First-principles data

compound & case & method & remark & result \\
\hline
gas-phase reaction In(OtBu) → In(OH) + Me2C=CH2 & - & PBE0-D3(BJ) & not checked against measurements & enthalpy of activation at 298 K (one step) 250.0 kJ mol⁻¹; Δ‡S (one step, 298 K, 1 bar) 9 J/(mol K) \\
gas-phase reaction Si(CH3)3(NHSi(CH3)3) + SiH3NHSiH3 → Si(CH3)3(N(SiH3)2) + Si(CH3)3(NH2) & second reactant: a molecular model of an imide bridge; surface modeled: silicon nitride & PBE0-D3(BJ)//ωB97X-D3(BJ) & not checked against measurements & activation enthalpy ΔH‡ at 298 K for the singlet pathway from isolated reactants 124.4 kJ mol⁻¹ \\
gas-phase reaction SbH2(OEt) → SbH3 + MeCHO & - & ωB97M-V//PBE0-D3(BJ) in PySCF & not checked against measurements & enthalpy of activation at 298 K (one step) 224.7 kJ mol⁻¹ \\
the gas-phase reaction GaMe2(nBu) → GaHMe2 + C4H8 & C4H8: 1-butene & ωB97M(2)//PBE0-D3(BJ) & the same calculation in ωB97M-V missed its lab check & enthalpy of activation at 298 K (one step) 137.3 kJ mol⁻¹ \\
gas-phase reaction Bi(vinyl)3 → BiH(vinyl)2 + C2H2 & - & r²SCAN-D4//PBE0-D3(BJ) & not checked against measurements; the program warned about an electronic state; a lower saddle may have been missed & enthalpy of activation at 298 K (one step) 246.1 kJ mol⁻¹ \\
gas-phase reaction Ta(NtBu)H(NEt2)2 → Ta(NtBu)(NEt2) + HNEt2 & - & CCSD(T)//PBE0-D3(BJ) & not checked against measurements; the saddle lies below the separated products & enthalpy of activation at 298 K (one step) 233.4 kJ mol⁻¹ \\
gas-phase protolysis NiCp2 + N2H4 → Ni(NH2NH)Cp + CpH & - & ωB97M-V//ωB97X-D3(BJ) & this method missed its lab check on activation energies & activation enthalpy ΔH‡ at 298 K for the singlet pathway from isolated reactants 129.1 kJ mol⁻¹ \\
gas-phase reaction TaF4(OtBu) → TaF4(OH) + Me2C=CH2 & - & ωB97M(2)//PBE0-D3(BJ) & not checked against measurements & enthalpy of activation at 298 K (one step) 145.8 kJ mol⁻¹ \\